{"formula": "monoclinic Ni3Cu2Co2", "sg": "Cm", "xc": "DFT (r2SCAN)", "average Cu-site bond length (12 nearest neighbors) [angstrom]": 2.491}
{"formula": "CrPd2Cu6", "sg": "C2/m", "xc": "DFT (PBEsol)", "average Cu-site bond length (12 nearest neighbors) [angstrom]": 2.587}